Simulation summary

| compound | space group | method | remark | magnetic moment per atom [μ_B/atom] |
|---|---|---|---|---|
| Ge1 Lu3 Se2 | Immm, orthorhombic | r²SCAN+rVV10 | - | 0.00 |
| Cu3ZrTeI5 | P31 | r²SCAN+rVV10 | - | 0.00 |
| Au1 Ba6 Ir1 | R3, rhombohedral | DFT (r2SCAN) | - | 0.00 |
| Mo2 N1 | R-3m, rhombohedral | rev-vdW-DF2 | - | 0.00 |
| C1 Fe1 Mn2 | P21/c, monoclinic | DFT (r2SCAN) | - | 0.51 |
| Te5 Zr1 | Cmcm, orthorhombic | r²SCAN+D4 | - | 0.00 |
| Al1 Fe1 H6 Na1 | P312, trigonal | r²SCAN+rVV10 | - | 0.00 |
| Cs1 K3 O1 | P-3m1, trigonal | DFT (r2SCAN) | - | 0.00 |
| Fe1 O12 W6 | R3, rhombohedral | DFT (r2SCAN) | - | 0.00 |
| Ca2 La1 N6 Ti3 | Pmmn, orthorhombic | DFT (r2SCAN) | - | 0.00 |
| Cd1 I2 O6 | P21/c, monoclinic | r²SCAN+rVV10 | - | 0.00 |
| MgAl2SiN4 | Pc | DFT (r2SCAN) | - | 0.00 |
| Ca3HgTi4O12 | P42212 | r²SCANh | - | 0.00 |
| Ag2 O3 Pd1 | C2/m, monoclinic | DFT (r2SCAN) | - | 0.00 |
| Cs1 F4 Hg1 | C2/c, monoclinic | r²SCAN+rVV10 | the magnetic order is undecided | 0.17 |
| HgSn2Se3 | C2/c | r²SCAN+rVV10 | - | 0.00 |
| AgAuSe | Cmme | r²SCAN+D4 | - | 0.00 |
| Ge2 Re1 | C2/m, monoclinic | DFT (r2SCAN) | - | 0.00 |
| Cu1 O3 Pd2 | Cccm, orthorhombic | r²SCAN+rVV10 | - | 0.00 |
| HgGe5Si2As2 | I-4m2 | DFT (r2SCAN) | - | 0.00 |
| WCoPt | Imm2 | DFT (r2SCAN) | - | 0.00 |
| Ge1 S2 Se4 Si4 | I-4m2, tetragonal | DFT (r2SCAN) | - | 0.00 |
| Bi1 O6 Ti1 V1 | P21212, orthorhombic | DFT (r2SCAN) | - | 0.00 |
| Au1 Si3 Sr2 | P6/mmm, hexagonal | revTPSS | - | 0.00 |
| Be3 Te5 | P42/nnm, tetragonal | r²SCAN+rVV10 | - | 0.00 |
| Cr1 Mn1 Si1 V2 | Cm, monoclinic | DFT (r2SCAN) | - | 0.00 |
| TiCo4Be3 | P4/mmm | DFT (r2SCAN) | - | 0.00 |
| Li5AgTa2Te8 | P-42m | DFT (r2SCAN) | - | 0.00 |
| Pd1 Sc4 | I4/mmm, tetragonal | r²SCAN+rVV10 | - | 0.00 |
| Fe2 Mn1 | Fd-3m, cubic | DFT (r2SCAN) | - | 1.59 |
| Ge1 Th1 | Cmcm, orthorhombic | DFT (r2SCAN) | - | 0.00 |
| Ca1 H1 Sb1 Zn1 | R-3m, rhombohedral | DFT (r2SCAN) | - | 0.00 |